Computed values

When the (010) face of AuLaS2 (C2/m, no. 12) (11.5-Å-thick slab) is calculated with hybrid DFT (HSE06), the EA is 3.14 eV. We ran vdW-DF3-opt1 on the (10-10) surface of BaTiV2O8 (P-3m1) (9.5 Å film) and found that its EA is 4.80 eV. When the (100) face of AlN7Sc6 (C2/m, no. 12) (9.8-Å-thick slab) is calculated with HSEsol, the EA is 2.42 eV. We ran HISS+SOC on the (110) face of chalcopyrite Ga0.5Al0.5As (10.0-Å-thick slab) and found that its EA is 4.20 eV. When the Cd_Ga defect (site 4 of 6) in a sheet of Ga3S2Se (1/18 substitution) is calculated with hybrid DFT (HSE06) (remark: doubtful), the EA is 5.42 eV. When a nanosheet of MoS3TeW (Cm, no. 8) (1 monolayer) is calculated with HSE06@PBE (remark: doubtful), the EA is 4.17 eV. We ran optB88-vdW on a sheet of RhTeCl (C2/m) (1 layer) and found that its EA is 4.42 eV. When the (010) face of As2Ga5PSb2 (Cm, no. 8) (8.2-Å-thick slab) is calculated with BEEF-vdW, the EA is 4.08 eV.